Simulation summary

CHNH* → CH* + NH* on Al/Co-terminated CoAl(110) by rev-vdW-DF2 (remark: not checked against measurements) => reaction energy with each species adsorbed separately -0.26 eV
the reaction TiH(N(CH3)2)2Cl* → Ti(N(CH3)2)2Cl* + H* on Al-terminated γ-TiAl(110) by optB88-vdW//rev-vdW-DF2 (remark: this method puts whole depositions too far uphill) => reaction energy with each species adsorbed separately -0.07 eV
IrH(PF3)2* → IrH(PF3)* + PF3* on Al/Ir-terminated IrAl(110) by r²SCAN+rVV10//rev-vdW-DF2 (remark: this method puts whole depositions too far uphill) => reaction energy with each species adsorbed separately -0.54 eV
bond cleavage in cyclo[C(CCH)CCHCHCHCH]* yielding cyclo[CCCHCHCHCH]* and CHC* on the Ru(10-15) slab by optB88-vdW//rev-vdW-DF2 (remark: not checked against measurements) => reaction energy with each species adsorbed separately -0.08 eV
elementary step Al(CH3CH(CH2)CH3)F2* → CH3CH(CH2)CH3* + AlF2* on Al3Ta(110) with Al termination by optB88-vdW//rev-vdW-DF2 (remark: this method puts whole depositions too far uphill) => reaction energy with each species adsorbed separately 0.86 eV
the reaction CO* → C* + O* on Al/Ni-terminated NiAl(110) precovered with 8.5 CO per nm², 0.94 nm² cell by RPBE//rev-vdW-DF2 (remark: not checked against measurements; the surface itself rearranges) => reaction energy with each species adsorbed separately 0.16 eV
elementary step Ir(CO)3* + * → Ir(CO)2* + CO* on Ir(111) by RPBE//rev-vdW-DF2 (remark: this method puts whole depositions too far uphill) => reaction energy with each species adsorbed separately -0.39 eV
β-Si3N4(0001) with mixed NH2 (6.0 per nm²) and NH (6.0 per nm²) termination, reaction N-H* + WCl5 → N-WCl4* + HCl (first ligand exchange), 1.50 nm² surface cell by HSE06-D3(BJ)//r²SCAN+rVV10 with a ωB97M-V cluster correction (remark: not checked against measurements; other bonds change too) => E_rxn (separated products vs. separated reactants) -2.12 eV
Si(100)-(2×1), with one F on each dimer atom, etch step (*Si)2(*SiF)SiF + F2(g) → (*Si)(*SiF)SiF2 + *SiF (F2 breaking the Si-Si back bond; doped with As; As in place of a subsurface Si, two bonds from the site), 1.18 nm² cell by HSE06-D3(BJ)//r²SCAN+rVV10 (remark: not checked against measurements; a state is metallic, and so sensitive to the k-mesh; for very heavy doping, and the dopant's effect is uncertain by about 0.1 eV; its electronic state is in doubt) => product energy minus the sum of the isolated reactant energies -6.80 eV
bond scission of adsorbed CHC(CF2)O that gives CHC(CF)O* and F* on copper (111) by RPBE//rev-vdW-DF2 (remark: not checked against measurements) => reaction energy with each species adsorbed separately 0.15 eV
a-SnO2, reaction Sn-O + HF → Sn-F + H-O of one molecule with one Sn-O bond, avg. over 3 typical bond sites by r²SCAN on r²SCAN+rVV10 geometries (remark: the same calculation in r2SCAN+rVV10 missed its lab check on reaction energies; a learned potential made the glass; the search is unsure in glasses with a metal; many such bonds gave no path; at some sites the attacked bond doesn't fully break) => energy change on reaction, starting from the free gas and the gas-free glass (negative when favoured) 0.42 eV
SiO* + * → O* + Si* on Al-terminated θ-CuAl2(001), with * a surface site by RPBE//rev-vdW-DF2 (remark: not checked against measurements) => reaction energy with each species adsorbed separately -1.27 eV